Calculated properties

At the r²SCAN+rVV10 level, Pa₂Rb₂Te₅ (Cmce, #64) shows a sizes of spin moments (with spin-orbit coupling, Pa) of 0.88 μB and a net spin moment (with spin-orbit coupling) of 1.86 μB per formula unit. At the r2SCAN level, Ti₂MnNa₂Se₆ (C2/m, #12) shows a field gradient Vzz (Na) of -0.33 ×10²¹ V/m², a field gradient's asymmetry (Na) of 0.12, a quadrupole coupling size (Na) of 0.830 MHz, a highest NQR line (Na) of 0.416 MHz, a field gradient Vzz (Mn) of -0.74 ×10²¹ V/m² and a field gradient's asymmetry (Mn) of 0.87. According to r²SCAN+rVV10, NbBS (R3̄m, #166) has a mean Bader charge (Nb) of 1.59 e, a mean Bader charge (B) of -0.79 e and a mean Bader charge (S) of -0.81 e. According to r²SCAN+U, UNb3O10 (Fddd) has an elastic constant (C11) of 356 GPa, an elastic constant (C12) of 120 GPa, an elastic constant (C13) of 37.3 GPa, an elastic constant (C22) of 308 GPa, an elastic constant (C23) of 37.7 GPa and an elastic constant (C33) of 352 GPa. At the r²SCAN+rVV10 level, La₈As₃Se₄S (R3̄m, #166) shows an electrons per atom (filled shells, La 5d) of 2.0, an electrons per atom (filled shells, La 4f) of 0.2, a band centre from the Fermi level (filled shells, La 4f) of -2.37 eV, an electrons per atom (filled shells, As 4s) of 1.4, a band centre from the Fermi level (filled shells, As 4s) of -10.64 eV and an electrons per atom (filled shells, As 4p) of 3.7. According to r²SCAN+rVV10, BaSeS2 (C2/c) has a mean Bader basin volume (Ba) of 26.5 Å³, a mean Bader basin volume (Se) of 26.6 Å³ and a mean Bader basin volume (S) of 28.9 Å³. At the r2SCAN level, SrAg2GeSe2S2 (C2) shows a bulk over shear modulus of 2.58, a longitudinal sound speed of 3.47 km/s, a transverse sound speed of 1.76 km/s, a mean sound speed of 1.97 km/s, a Debye temperature of 203 K and a minimum lattice thermal conductivity of 0.46 W/(m K). At the r2SCAN level, GaZn₃Sc₃ (Imm2, #44) shows a volume of 18.4 Å³ per atom.